Calculated properties

Hf₆PtSn (Pm3̄)
functional: HSE06
density of states within about 0.4 eV of the Fermi level: 0.649 states/eV per atom